RPBE gives O diffusion along the Σ13 (510)[001] symmetric tilt grain boundary in bcc Mo (remark: the same calculation in r2SCAN missed its lab check) an interstitial O E_m ∥ [001] of 0.58 eV and an interstitial O E_m ∥ [1-50] of 2.23 eV.
GGA-PBEsol gives O diffusion along the (10-11)[1-210] symmetric tilt grain boundary in hcp Ru (remark: the same calculation in r2SCAN missed its lab check) an interstitial O E_m ∥ [1-210] of 0.91 eV and an interstitial O E_m ∥ [10-1-2] of 1.81 eV.